formula & space group & method & result & measured \\
\hline
YNi$_{2}$P$_{2}$ & I4/mmm, #139 & DFT-r2SCAN & density 6.40 g/cm^3; decomposition energy ΔE$_{d}$ (compound minus competing phases) -9 meV atom⁻¹; E$_{coh}$ 5.13 eV atom⁻¹; D(E$_{F}$) 0.30 per eV per atom & - \\
HfV$_{2}$H$_{4}$ & I4$_{1}$/a, #88 & DFT-r2SCAN & density 8.33 g/cm^3; decomposition energy ΔE$_{d}$ (compound minus competing phases) 38 meV atom⁻¹; E$_{coh}$ 3.93 eV atom⁻¹; D(E$_{F}$) 0.44 per eV per atom & - \\
Hf$_{3}$Se$_{4}$ & P6$_{3}$/m, #176 & DFT-r2SCAN & density 8.30 g/cm^3; decomposition energy ΔE$_{d}$ (compound minus competing phases) 43 meV atom⁻¹; E$_{coh}$ 5.55 eV atom⁻¹; D(E$_{F}$) 0.20 per eV per atom & - \\
sigma-nickel pyrophosphate & - & r2SCAN+U+rVV10 & density 4.27 g/cm^3; decomposition energy ΔE$_{d}$ (compound minus competing phases) -20 meV atom⁻¹ & Ni2P2O7 (β, C2/m): density = 4.1698 g/cm³ (single crystal, 853 K, X-ray density, high-temperature Weissenberg X-ray) \\